Computed values

Al₁₂CoFe (space group No. 38), neutral aluminum monovacancy, site 4c at 0.35 0 0.39, Al-rich by DFT (r2SCAN) => unrelaxed formation energy E_f 0.56 eV, change in net magnetisation 0.0 Bohr magnetons
NbNi₄P₁₆ (space group No. 15), neutral nickel monovacancy, site 8f at 0.25 0.06 0.13, Ni-rich by DFT (r2SCAN) => unrelaxed formation energy E_f 3.25 eV, change in net magnetisation 0.0 Bohr magnetons
Al₄CdSSb₄ (space group No. 160), neutral cadmium monovacancy, Cd-rich by r²SCAN+rVV10 => unrelaxed formation energy E_f 2.39 eV
Sc3NiSi3 (space group C2/m), neutral Si vacancy, site 4i at 0.38 0 0.92, Si-rich by DFT (r2SCAN) => unrelaxed formation energy E_f 2.69 eV